Computed values

Compound & Space group & Case & Theory & Remark & Result \\
\hline
SnWS$_4$ & P$\bar{6}$m2 & - & rev-vdW-DF2 & - & formation energy -0.5 eV per atom \\
CoCu$_3$ & P6$_3$/mmc & - & SCAN & doubtful: it includes the strain energy of another functional's geometry & formation energy 0.2 eV per atom \\
LiFe6Ga4 & R-3m & - & MACE-MPA-0 (machine-learned potential) & - & softest optical mode frequency at q = 0 (negative if unstable) 66.59 cm-1 \\
A15 Mo3Ga & Pm-3n & +2% biaxial strain in the (001) plane & LDA & - & near-Fermi-level density of states (DOS, window half-width ≈ 0.2 eV) 0.488 states/eV per atom \\